According to r²SCAN, HfZr2Al2 (P4/mbm, no. 127) has a shear modulus of elasticity of 77.5 GPa, an E of 190 GPa, a Poisson ratio (ν) of 0.23, a crystal density of 6.80 g/cm^3, a hydrostatic bulk modulus of 115 GPa and a universal elastic anisotropy index of 0.75.
According to r²SCAN, Pd3Pt3Ag2 (C2/m, no. 12) has an avg. Im ε_inter for λ from 800 to 2500 nm of 60.
According to HSE06, CaAsP (Cc, no. 9) has a calculated Eg of 1.02 eV.
According to r²SCAN, MgVPd4 (P4/mmm, no. 123) has a bulk resistivity times mean free path along the axis where the product is largest of 28.1 ×10⁻¹⁶ Ω m².
At the r²SCAN+rVV10 level, Pb2BrCl3 (P3m1, no. 156) shows a NN Pb–Cl separation of 2.90 angstrom and a NN Pb–Br separation of 3.04 angstrom.
At the r²SCAN+rVV10 level, PdTe2 (Pnma) shows a R at λ = 450 nm of 64 %, a R at λ = 550 nm of 67 %, a R at λ = 633 nm of 68 % and a R at λ = 650 nm of 68 %.
At the r²SCAN level, SrIrCu (Imma) shows an avg. Bader charge (Sr) of 1.28 e, an avg. Bader charge (Ir) of -1.08 e and an avg. Bader charge (Cu) of -0.20 e.
According to r²SCAN, BaPtIn4 (Cmcm) has an ωp of 4.40 eV, a root mean square (RMS) electron velocity on the Fermi surface of 7.36 ×10⁵ m/s, a ρ0λ product of 19.9 ×10⁻¹⁶ Ω m², a lowest Drude plasma frequency of 3.32 eV, a max. plasma freq. of 5.51 eV and a ρλ product along the best axis of 12.9 ×10⁻¹⁶ Ω m².
At the HSE06 level, Cd(SH)Br (P6_3mc, no. 186) shows a calculated Eg of 3.64 eV.
According to r²SCAN, BaAuZn2Al (I4mm, no. 107) has a DOS at the Fermi level (SOC included) of 0.53 per eV per atom.
At the r²SCAN+rVV10 level, C28H24O4 (P-1, no. 2) shows a calculated Eg of 2.41 eV.
According to r²SCAN, Rb2TlInF6 (R-3, no. 148) has an avg. Bader charge (Rb) of 0.91 e, an avg. Bader charge (Tl) of 0.89 e, an avg. Bader charge (In) of 2.16 e and an avg. Bader charge (F) of -0.81 e.
At the r²SCAN level, La2CoCu2 (C2/m, no. 12) shows a NN Co–Cu separation of 2.41 angstrom and a NN La–Co separation of 2.94 angstrom.
According to r²SCAN, LaNi2Sn (Pmma) has a DOS at the Fermi level of 0.77 per eV per atom.
At the r²SCAN+U level, BaMnF6 (R-3, no. 148) shows an opposite-spin valence band edge below the VBM of 0.27 eV and a spin splitting between the conduction band edges of 0.67 eV.
At the HSE06 level, Na2CuCrF7 (Pnma, no. 62) shows a calculated direct gap Eg^dir of 4.33 eV.
At the r²SCAN level, RbHB2P2O9 (P2_1/c, no. 14) shows an energy above hull (E_hull) of 0.0 meV/atom, a crystal binding energy relative to isolated atoms of 5.55 eV per atom and a crystal density of 2.88 g/cm^3. As measured, RbHB2P2O9 (monoclinic) has a density of 2.887 g/cm³ (calculated from X-ray cell).
At the r²SCAN level, CaLaAl (R-3m, no. 166) shows an avg. Bader charge (Ca) of 1.19 e, an avg. Bader charge (La) of 0.79 e and an avg. Bader charge (Al) of -1.98 e.
According to r²SCAN+U, FeIn2TiO6 (P1) has an elastic stiffness constant C45 of -8.1 GPa, an elastic stiffness constant C46 of 9.0 GPa and an elastic stiffness constant C56 of -10.0 GPa.
At the r²SCAN level, Fe4Rh2Pd2Pt (C2/m, no. 12) shows an average Bader volume of Fe of 10.9 Å³, an average Bader volume of Rh of 16.1 Å³, an average Bader volume of Pd of 15.0 Å³ and an average Bader volume of Pt of 17.9 Å³.
At the r²SCAN+U+rVV10 level, KTl3Mn2Cl9 (P-3m1, no. 164) shows a net magnetization of 0.60 μB per atom.
At the r²SCAN+rVV10 level, AgTe2Se4 (P-1, no. 2) shows a R at λ = 450 nm of 58 %, a R at λ = 550 nm of 57 %, a R at λ = 633 nm of 54 % and a R at λ = 650 nm of 54 %.
According to r²SCAN, Ca3WN3 (Cmcm) has a net spin moment μS from a spin-orbit calculation of 0.39 μB per formula unit.
At the r²SCAN level, Li2Ca3PuO6 (C2/m, no. 12) shows a ΔHf of -2.94 eV per atom.
At the r²SCAN level, La6PtGa2 (P-62m, no. 189) shows a Ga 4s electron count per atom (filled states) of 1.2, a DOS-weighted average of E − EF over occupied Ga 4s states of -5.76 eV, a Ga 4p electron count per atom (filled states) of 2.2 and a DOS-weighted average of E − EF over occupied Ga 4p states of -1.19 eV.
At the r²SCAN level, YFeRu (Imma, no. 74) shows a calculated Eg of 0.00 eV.
According to r²SCAN, Li3Cr2TiS6 (C2/m) has an effective mass of electrons at an angle of 23° to [101] of 1.3 m0, an electron effective mass along the b axis of 1.4 m0 and an effective mass of electrons at an angle of 18° to [10−1] of 3.5 m0.
According to HSE06, CaPaWO6 (P-31c, no. 163) has a calculated Eg of 1.24 eV.
According to r²SCAN, Cu5ZnAl2 (I4_1/amd, no. 141) has a Cu 3d electron count per atom (filled states) of 9.8, a DOS-weighted average of E − EF over occupied Cu 3d states of -3.69 eV, a Zn 3d electron count per atom (filled states) of 10, a DOS-weighted average of E − EF over occupied Zn 3d states of -8.00 eV, an Al 3p electron count per atom (filled states) of 3.0 and a DOS-weighted average of E − EF over occupied Al 3p states of -4.03 eV.
According to r²SCAN, TmOsB2 (Pnma, no. 62) has an orbital-resolved DOS at EF for Tm 5d (eV⁻¹ per Tm atom) of 0.22, an orbital-resolved DOS at EF for Os 5d (eV⁻¹ per Os atom) of 0.73 and an orbital-resolved DOS at EF for B 2p (eV⁻¹ per B atom) of 0.18.
According to r²SCAN, SrPd4As2 (Cmmm) has a bare Drude plasma energy of 4.27 eV, a minimum Drude plasma frequency over polarization directions of 4.06 eV, a lowest-energy plasmon of 12.44 eV, a plasmonic figure of merit −ε′/ε″ at 633 nm of 0.08, a solar absorptance αs (opaque) of 43 % and a daylight transmittance of a 10 nm film of 36 %.
According to r²SCAN, Ta2Ga3 (C2/m, no. 12) has a Ta 5d electron count per atom (filled states) of 4.1, a DOS-weighted average of E − EF over occupied Ta 5d states of -2.17 eV, a Ga 4s electron count per atom (filled states) of 1.0, a DOS-weighted average of E − EF over occupied Ga 4s states of -6.67 eV, a Ga 4p electron count per atom (filled states) of 2.1 and a DOS-weighted average of E − EF over occupied Ga 4p states of -3.77 eV.